crystal	space group	system	functional	mean nearest-neighbour (NN) spacing [Å]	slab thickness between the outermost nuclei [Å]	shortest interatomic contact [Å]
Co<sub>2</sub>NiCu<sub>2</sub> intermetallic	Immm, No. 71	(001)-oriented surface, t<sub>film</sub> = 18.6 Å	DFT (PBEsol)	2.427	17.21	2.389